Simulation summary

Within MS-PBEl, TiRh4Zn2Mg [P4/mmm] (remark: doubtful: it includes the strain energy of another functional's geometry) is found to have an E_f of -0.65 eV atom⁻¹.
Within r2SCAN, BaCdBO3F [P-6] is found to have an E_f of -2.68 eV atom⁻¹.
CaCu2Sn [R-3m] was studied in LDA (remark: doubtful: it includes the strain energy of another functional's geometry), where its E_f equals -0.25 eV atom⁻¹.
Within r2SCAN, Hf5Te [C2/m] is found to have an E_f of -0.16 eV atom⁻¹.